Calculated properties

The reaction Sn* + 4 F* + 4 CH3SH(g) → Sn vacancy + Sn(SCH3)4(g) + 4 HF(g) at a top Sn atom (originally bonded to 5 O and 1 F) on fluorinated (110)-oriented rutile SnO₂ with a surface fluorine concentration of 9.3 atoms nm⁻² (1.29 nm² cell) was studied in HSE06-D3(BJ)//r2SCAN+rVV10 (remark: r2SCAN+rVV10 missed its lab check on which materials etch; sensitive to the slab's thickness), where its overall reaction energy per atom removed equals 4.64 eV.

The reaction Sn* + 4 F* + 2 H(Me2amd)(g) → Sn vacancy + SnF2(Me2amd)2(g) + 2 HF(g) (Me2amd = N,N'-dimethylacetamidinate) at a top Sn atom (originally bonded to 6 F) on SnF₄(001) (1.65 nm² cell) was studied in r2SCAN+rVV10 (remark: this method missed its lab check on which materials etch), where its overall reaction energy per atom removed equals 3.81 eV.

Within rev-vdW-DF2//r2SCAN+rVV10, the etch reaction GaF3(s) + 2 PEt3(g) → GaF3(PEt3)2(g) of GaF₃ bulk (R-3c) (remark: only r2SCAN+rVV10 has a lab check's verdict) is found to have an overall reaction energy per atom removed of -0.27 eV.

Within rev-vdW-DF2//r2SCAN+rVV10, the etch reaction YF3(s) + 3 HCOOH(g) → Y(HCOO)3(g) + 3 HF(g) of bulk YF3 (Pnma) (remark: only r2SCAN+rVV10 has a lab check's verdict) is found to have an overall reaction energy per atom removed of 3.69 eV.

The reaction Zr* + 4 F* + 3 Hacac(g) → Zr vacancy + ZrF(acac)3(g) + 3 HF(g) at a top Zr atom (originally bonded to 6 F; already out on the surface, 6.4 Å from its lattice site) on fluorine-terminated m-ZrO₂(-111) with a F surface density of 18.0 nm⁻² (in a rebuilt form of the surface, 1.33 nm² cell) was studied in RPBE//r2SCAN+rVV10 (remark: r2SCAN+rVV10 missed its lab check on which materials etch; the surface has many rebuilt forms, and lower ones may exist; the surface is metastable, as it has a lower form), where its overall reaction energy per atom removed equals 1.96 eV.

Within r2SCAN+rVV10, the reaction Sc* + 3 F* + 2 Hacnac(g) → Sc vacancy + ScF(acnac)2(g) + 2 HF(g) (acnac = 4-iminopent-2-en-2-olate) at a top Sc atom (originally bonded to 5 F) on 5-coordinated surface site of ScF₃ (100) (1.62 nm² cell) (remark: this method missed its lab check on which materials etch; includes a rearrangement of the surface; the vacancy's form may be peculiar to r2SCAN+rVV10) is found to have an overall reaction energy per atom removed of 4.76 eV.

The reaction Al* + 3 F* + C2H6(g) → Al vacancy + AlF2(C2H5)(g) + HF(g) at a top Al atom (originally bonded to 5 F) on (11-20) facet of α-AlF₃ (1.39 nm² cell) was studied in HSE06-D3(BJ)//r2SCAN+rVV10 (remark: r2SCAN+rVV10 missed its lab check on which materials etch), where its overall reaction energy per atom removed equals 5.64 eV.

The etch reaction ZnF2(s) + H2O(g) → ZnF(OH)(g) + HF(g) of ZnF₂ bulk (P42/mnm) was studied in rev-vdW-DF2//r2SCAN+rVV10 (remark: only r2SCAN+rVV10 has a lab check's verdict), where its overall reaction energy per atom removed equals 2.43 eV.

The reaction Zr* + 4 F* + 4 Ga(NMe2)3(g) → Zr(NMe2)4(g) + 4 GaF(NMe2)2(g) at the added Zr atom (originally bonded to 6 F) on β-ZrF₄(100) with one ZrF₄ adunit (1.54 nm² cell) was studied in RPBE//r2SCAN+rVV10 (remark: r2SCAN+rVV10 missed its lab check on which materials etch), where its overall reaction energy per atom removed equals 1.48 eV.

The etch reaction PbF2(s) + 2 NH3(g) → PbF2(NH3)2(g) of PbF₂ bulk (Fm-3m) was studied in HSE06-D3(BJ)//r2SCAN+rVV10 (remark: only r2SCAN+rVV10 has a lab check's verdict), where its overall reaction energy per atom removed equals 0.94 eV.